[MACE-MPA-0 (machine-learned potential)] Mn6AuAlC2 in P4/mmm: lowest optical phonon frequency at Γ (imaginary shown as negative) = 91.17 cm^-1
[PBE] trigonal ordered ZnSe0.5Te0.5 in #156, +1.5% biaxial strain in the (11-20) plane: lowest optical phonon frequency at Γ (imaginary shown as negative) = 44.89 cm^-1
[SevenNet-l3i5 (machine-learned potential)] tetragonal GaIn2AsN4 in #82: lowest optical phonon frequency at Γ (imaginary shown as negative) = 56.66 cm^-1
[PET-MAD-S 1.6 (machine-learned potential)] tetragonal ordered Hf0.5Zr0.5C in #123, -3.6% uniaxial strain along [001]: lowest optical phonon frequency at Γ (imaginary shown as negative) = 173.1 cm^-1